DFT results

half-cell reaction [Cu(H₂O₂)(O₂)(H₂O)₄]⁺(aq) + e⁻ ⇌ [Cu(HO₂)₂(H₂O)₃](aq) + H₂O in water, ligand, in any protonation state: peroxide / r2SCAN-D4/SMD//B3LYP-D4 with no outer waters and a literature proton hydration energy (remark: the same calculation in ωB97M-V/SMD missed its lab check; the method's mean absolute error on like measurements is 0.26 V; a ligand is largely a radical, so the oxidation state is only formal) / standard reduction potential vs SHE: 0.35 V